P2/c ScTaO4(010)/Pna21 MgSiN2(010)
functional: r2SCAN+rVV10
interface separation energy: 2.84 J m-2
shortest film–substrate distance: 1.68 Å
dipole-induced potential shift at the interface: 0.493 eV

CoAl/BP(001)
functional: r2SCAN with HSE06 band edges
remark: this method failed a lab check: a barrier's change between two contacts on one III–V crystal; this method failed a lab check: a barrier's change between two nitrides or other such compounds on Si or Ge
electron barrier height: 0.866 eV
hole barrier height: 1.08 eV

P3121 Se(10-10)/P-4m2 AlGaAs2(100) [zincblende (110)] interface
functional: r2SCAN+rVV10 with HSE06 band edges
valence band offset of Se with respect to AlGaAs2: 0.156 eV
conduction band offset of Se with respect to AlGaAs2: -0.0188 eV

I41/amd Sn(110) on P6422 TaSi2(0001)
functional: r2SCAN+rVV10
interface separation energy: 1.97 J m-2
shortest film–substrate distance: 2.62 Å
contact potential: 0.271 eV

Pmmn CrSBr(001)/Cmc21 Si2N2O(110) interface
functional: r2SCAN+rVV10 with HSE06 band edges
valence band offset of CrSBr with respect to Si2N2O: -0.0182 eV
conduction band offset of CrSBr with respect to Si2N2O: -4.94 eV

HfS2/HfSe2 heterobilayer
functional: r2SCAN+rVV10 with HSE06 band edges
conduction band offset of HfS2 with respect to HfSe2: -0.119 eV

Fm-3m Au(100) on Fm-3m CaTe(100), fit 2
functional: r2SCAN+rVV10 with HSE06 band edges
remark: this method failed a lab check: a barrier's change between two metals on one substrate
electron barrier height: 1.04 eV
hole barrier height: 0.981 eV

V3GaC2 (P63/mmc)
functional: r2SCAN
lattice mismatch strain on AlN(0001) (best symmetry-preserving match): 6.4 %
area of the smallest interface cell matching the AlN(0001) substrate to within 2%: 159 Å²
ε_misfit for the best simple lattice match to AlN(0001) without symmetry breaking: 6.4 %
epitaxial strain on AlN(0001) (best simple match): 6.4 %

P21/m HfSe3(001)/Fm-3m CaF2(110)
functional: r2SCAN+rVV10
interface separation energy: 0.324 J m-2
shortest film–substrate distance: 3.15 Å
dipole-induced potential shift at the interface: -0.0299 eV

P-3m1 SrMg2As2(0001)/R-3c FeBO3(0001)
functional: r2SCAN+rVV10
interface separation energy: 1.25 J m-2
shortest film–substrate distance: 1.98 Å
dipole-induced potential shift at the interface: -2.20 eV

Fm-3m Pt(100)/C2/m Ga4GeO8(20-1)
functional: r2SCAN+rVV10
remark: this method failed a lab check: work of separation
interface separation energy: 0.638 J m-2

F-43m GaAs(111)B/P-3m1 CaCd2As2(0001)
functional: r2SCAN+rVV10
interface separation energy: 1.20 J m-2
shortest film–substrate distance: 2.58 Å
dipole-induced potential shift at the interface: 0.882 eV

Fm-3m Al(111) on R-3m RbDyO2(10-14), fit 3
functional: r2SCAN+rVV10 with HSE06 band edges
remark: this method failed a lab check: a barrier's change between two metals on one substrate; 4f levels left out
electron barrier height: 1.06 eV
hole barrier height: 3.98 eV

Fm-3m ThN(111)/P63/mcm Zr5Al3C(10-11), coincidence cell 2
functional: r2SCAN+rVV10
interface separation energy: 2.60 J m-2
shortest film–substrate distance: 2.41 Å
contact potential: 0.302 eV

R-3m PtCoO2(0001)/Fm-3m SrTe(100) stack
functional: r2SCAN+rVV10 with HSE06 band edges
remark: this method failed a lab check: a barrier's change between two metals on one substrate
electron barrier height: 0.468 eV
hole barrier height: 1.73 eV

Fm-3m Cu(111)/R-3m SmSI(0001)
functional: r2SCAN+rVV10
remark: this method failed a lab check: work of separation
interface separation energy: 0.353 J m-2

Imm2 Cu2SnTe3(010)/Fm-3m HfO2(110) stack, coincidence cell 2
functional: r2SCAN+rVV10 with HSE06 band edges
remark: this method failed a lab check: a barrier's change between two metals on one substrate
electron barrier height: 3.34 eV
hole barrier height: 2.09 eV

I4/mmm Na4OI2(001)/P42/nmc HfO2(001)
functional: r2SCAN+rVV10
interface separation energy: 0.238 J m-2
shortest film–substrate distance: 2.78 Å
dipole-induced potential shift at the interface: -0.374 eV

Im-3m V(100) on P-4m2 HgCdTe2(001) [zincblende (100)]
functional: r2SCAN+rVV10
remark: this method failed a lab check: work of separation
interface separation energy: 2.10 J m-2

AuTl2 (#140)
functional: r2SCAN
ΔHf: 0.0 eV atom⁻¹

R-3m BaSiF6(10-10)/P21/c TaON(100)
functional: r2SCAN+rVV10
interface separation energy: 0.725 J m-2
shortest film–substrate distance: 2.23 Å
dipole-induced potential shift at the interface: -0.848 eV

R32 Ni3Se2(10-11)/P63/mmc WSe2(0001)
functional: r2SCAN+rVV10
shortest film–substrate distance: 3.19 Å
dipole-induced potential shift at the interface: 0.0748 eV

Fm-3m TbAs(100)/P-3m1 Ti2O(10-10)
functional: r2SCAN+rVV10
interface separation energy: 2.55 J m-2
shortest film–substrate distance: 2.62 Å
contact potential: 0.222 eV

P63/mmc BaAgP(11-20) on Fm-3m BaF2(111), fit 2
functional: r2SCAN+rVV10
interface separation energy: 0.662 J m-2
shortest film–substrate distance: 2.34 Å
dipole-induced potential shift at the interface: 0.266 eV